[r2SCAN] tetragonal MoScSi (space group P4/nmm, tetragonal): volume = 17.2 Å^3/atom
[HSE06] rhombohedral ScCu3Se3 (space group R-3, rhombohedral): calculated minimum direct band gap = 1.83 eV